First-principles data

r2SCAN+rVV10 run on orthorhombic manganese diselenide (MnSe2) (Cmce) finished: M_tot (monolayer) = 3 μB per formula unit, layer thickness between outermost atomic planes = 2.80 angstrom, centre-to-centre layer separation in the crystal = 5.86 angstrom, d_min (interlayer, atom to atom) = 3.55 angstrom
r2SCAN+U run on NiFeO(PO4) (Pnma) finished: distance to the convex hull = 0.0 meV per atom, density ρ = 4.33 g/cc